Calculated properties

We ran r2SCAN+rVV10 on trigonal stannous bromide (space group P$\bar{3}$m1) and found that its magnetic moment per atom is 0.00 μ_B/atom.
We ran DFT-r2SCAN on orthorhombic B3 C1 N2 Na1 (space group Amm2) and found that its ρ is 2.02 g/cc and its cohesive energy of the solid is 6.14 eV per atom.